Computed values

- PbVO3Cl (space group Pnma, orthorhombic): BLYP (remark: it relaxed far from the starting structure) formation energy from the elements -2.00 eV/atom